RuO2 (P42/mnm), He migration by the interstitial mechanism by r²SCAN (remark: not checked against measurements; run without spin, though r2SCAN would give the crystal moments) => [001] migration barrier ΔE_mig without zero-point vibrational energy (ZPVE) 0.08 eV, energy barrier to diffusion along [001] with zero-point correction 0.07 eV